DFT results

The (001) surface plane of chromium(II) bromide (P42/mnm, no. 136) (7.5 Å thick) was studied in GGA-PBEsol, where its maximum local spin moment equals 3.700 μB, its MAE (positive for easy axis) equals 0.009 meV atom⁻¹, its magnetocrystalline anisotropy energy per unit film area (positive for an easy axis) equals 0.044 mJ/m² and its element-resolved orbital moment for the most magnetic element equals 0.009 μB.
Within GGA-PBEsol, neutral Ru_Rh in YRuRh2C (P4/mmm, no. 123) (30 atoms per supercell) is found to have an electronic DOS in a window of about ±0.4 eV centered on the Fermi energy of 0.522 states/eV per atom.